Calculated properties

crystal, symmetry, system, functional, remark, result
PbAg2MgS4, "P-42m, no. 111", -, r²SCAN, -, density of states within about 0.2 eV of the Fermi energy 0.182 states/eV per atom
γ''-Ni3Nb, -, "ε_[001] = +1%, uniaxial", r2SCAN+rVV10, -, density of states within about 0.2 eV of the Fermi energy 0.394 states/eV per atom; ⟨v_F⟩ 4.233 10⁵ m/s; ΔE vs. the undeformed cell 0.818 meV per atom; longitudinal stress in uniaxial tension (+) or compression (−) 2.259 GPa
Sc3P2Se, "Immm, no. 71", -, r²SCAN, -, density of states within about 0.2 eV of the Fermi energy 0.290 states/eV per atom
Co5Pt, Cmmm, -, rVV10, -, density of states within about 0.2 eV of the Fermi energy 1.135 states/eV per atom; spin polarization P close to the Fermi level -65.48 %; maximum local spin moment 1.660 μB
Mo2ZrTaP4, "Amm2, no. 38", -, r²SCAN, -, density of states within about 0.2 eV of the Fermi energy 0.300 states/eV per atom
Mo3TaW2, "P2/m, no. 10", keeping the Ti2TaMo3 lattice, MS-PBEl, -, density of states within about 0.2 eV of the Fermi energy 0.418 states/eV per atom
AgInAu, "R-3m, no. 166", -, LDA, -, density of states within about 0.2 eV of the Fermi energy 0.350 states/eV per atom
Ni2C, "P-62m, no. 189", -, r²SCAN, -, density of states within about 0.2 eV of the Fermi energy 0.358 states/eV per atom
InZnSr4, "P4/mmm, no. 123", -, SG4, -, density of states within about 0.2 eV of the Fermi energy 0.782 states/eV per atom
Ni2CuIn, P4/mmm, -, BLYP, -, density of states within about 0.2 eV of the Fermi energy 0.397 states/eV per atom; ⟨v_F⟩ 4.021 10⁵ m/s
RuNiCuAl2, I4mm, +2.4% uniaxial strain along [110], r²SCAN, -, density of states within about 0.2 eV of the Fermi energy 0.431 states/eV per atom; intraband plasma frequency ω_p (isotropic average) 5.160 eV; orientation-averaged ρλ product 10.48 10⁻¹⁶ Ω m²; ΔE vs. the undeformed cell 5.601 meV per atom; longitudinal stress in uniaxial tension (+) or compression (−) 5.877 GPa
ordered LaAl1.5Ga0.5, "Pmm2, no. 25", -, PBEsol, doubtful, density of states within about 0.2 eV of the Fermi energy 0.729 states/eV per atom
Zn5V, "Cmmm, no. 65", -, LDA+SOC, -, density of states within about 0.2 eV of the Fermi energy 0.455 states/eV per atom
hcp Ir, -, (11-20)-plane biaxial strain: +2.4%, optB88-vdW, -, density of states within about 0.2 eV of the Fermi energy 1.335 states/eV per atom; ⟨v_F⟩ 4.920 10⁵ m/s; ΔE vs. the undeformed cell 31.00 meV per atom; mean in-plane stress (negative in compression) 13.27 GPa
InPd, "P6/mmm, no. 191", -, r²SCAN, -, "density of states within about 0.2 eV of the Fermi energy 0.414 states/eV per atom; intraband plasma frequency ω_p (isotropic average) 5.673 eV; bare in-plane plasma frequency ω_p,ab 3.566 eV; Drude ħω_p (c-axis component) 8.433 eV; orientation-averaged ρλ product 13.67 10⁻¹⁶ Ω m²; ρ_0λ within the basal plane 26.80 10⁻¹⁶ Ω m²"
Ni5Co, "P-62m, no. 189", keeping the CoPd5 lattice, PBEsol, -, density of states within about 0.2 eV of the Fermi energy 2.064 states/eV per atom; spin polarization P close to the Fermi level -81.12 %; maximum local spin moment 2.047 μB
CdIr5, "P4/mmm, no. 123", keeping the Pt5Cd lattice, HSE06, -, density of states within about 0.2 eV of the Fermi energy 0.734 states/eV per atom
IrFe4, "I4/m, no. 87", -, GAM, -, density of states within about 0.2 eV of the Fermi energy 0.561 states/eV per atom; spin polarization P close to the Fermi level -45.95 %; maximum local spin moment 2.901 μB
VGe2, I4/mmm, -, LDA, -, density of states within about 0.2 eV of the Fermi energy 0.417 states/eV per atom; ⟨v_F⟩ 4.891 10⁵ m/s
PtAgCu2, Fm-3m, -, HSE03, -, density of states within about 0.2 eV of the Fermi energy 0.217 states/eV per atom; ⟨v_F⟩ 10.33 10⁵ m/s
MoNbN, "P31m, no. 157", -, PBEsol, -, density of states within about 0.2 eV of the Fermi energy 0.646 states/eV per atom; arithmetic mean of the Voigt and Reuss shear moduli 131.0 GPa; aggregate Young's modulus Y (VRH) 342.3 GPa; elastic constant C11 457.3 GPa; elastic constant C12 182.7 GPa; elastic constant C13 239.6 GPa
RuNi8, I4/mmm, -, PBEsol+SOC, -, density of states within about 0.2 eV of the Fermi energy 1.471 states/eV per atom; maximum local spin moment 1.040 μB; largest single-atom μ_orb (magnitude) 0.041 μB
AlCu2Ti, "Fm-3m, no. 225", "ε_[110] = +1.5%, uniaxial", vdW-DF2, -, density of states within about 0.2 eV of the Fermi energy 0.488 states/eV per atom; ⟨v_F⟩ 4.362 10⁵ m/s; ΔE vs. the undeformed cell 0.983 meV per atom; longitudinal stress in uniaxial tension (+) or compression (−) 1.690 GPa
NbB3, R-3m, on the lattice of MoB3, r²SCAN, -, density of states within about 0.2 eV of the Fermi energy 0.375 states/eV per atom
AlRuSc2, "Fm-3m, no. 225", -, WC, -, density of states within about 0.2 eV of the Fermi energy 0.551 states/eV per atom; ⟨v_F⟩ 4.691 10⁵ m/s
CuGePS, R3m, +1.12% shear strain between [1-100] and [11-20], r²SCAN, -, density of states within about 0.2 eV of the Fermi energy 0.041 states/eV per atom; ΔE vs. the undeformed cell 0.325 meV per atom; shearing stress 0.491 GPa
Rh5Pt, P4/mmm, -, LDA, -, density of states within about 0.2 eV of the Fermi energy 1.422 states/eV per atom
WNbSiP, "Imm2, no. 44", -, r²SCAN, -, density of states within about 0.2 eV of the Fermi energy 0.167 states/eV per atom; ⟨v_F⟩ 3.777 10⁵ m/s; intraband plasma frequency ω_p (isotropic average) 2.088 eV; orientation-averaged ρλ product 60.93 10⁻¹⁶ Ω m²
LiPdBa2, "R3m, no. 160", -, AM05, -, density of states within about 0.2 eV of the Fermi energy 0.974 states/eV per atom; ⟨v_F⟩ 2.792 10⁵ m/s
Heusler FeCo2Sn, Fm-3m, -, PBEsol+SOC, -, density of states within about 0.2 eV of the Fermi energy 1.186 states/eV per atom; maximum local spin moment 2.900 μB; largest single-atom μ_orb (magnitude) 0.081 μB
BaCu2In, R-3m, -, r²SCAN, -, "density of states within about 0.2 eV of the Fermi energy 0.528 states/eV per atom; ⟨v_F⟩ 5.633 10⁵ m/s; intraband plasma frequency ω_p (isotropic average) 4.991 eV; bare in-plane plasma frequency ω_p,ab 5.940 eV; orientation-averaged ρλ product 15.34 10⁻¹⁶ Ω m²; ρ_0λ within the basal plane 11.25 10⁻¹⁶ Ω m²"
HfMoS3Te, P3m1, -, HSE06, -, density of states within about 0.2 eV of the Fermi energy 0.227 states/eV per atom